α-cristobalite SiO2(101) with 4.9 single silanols per nm², C atom (in a molecule with no bond to the surface; bonded to 3 H and N) of intact adsorbed MeNHNH2, coverage 0.61 per nm² by HSE06 ΔSCF on r²SCAN+rVV10 geometries (remark: its lab check passed, but had no case like this) -> C 1s core-level binding energy (CLBE, from the surface's pre-adsorption vacuum level, aligned to one measured peak) 291.92 eV
hydroxylated α-Al2O3(0001), with 15.3 bridging OH per nm², C atom (in C5H5Ni; bonded to H, 2 C and Ni; one of 5 alike) of the adsorbed product of the step O-H* + NiCp2 → O-Ni(C5H5)* + CpH, coverage 0.73 per nm² by HSE06 ΔSCF on r²SCAN+rVV10 geometries (remark: its lab check passed, but had no case like this; the product may have lower forms) -> C 1s core-level binding energy (CLBE, from the surface's pre-adsorption vacuum level, aligned to one measured peak) 288.64 eV